Simulation summary

With HSE, we obtain for Ca2H3F (Pmc2_1, orthorhombic) an average distance from H to its 3 nearest neighbors of 2.389 Å.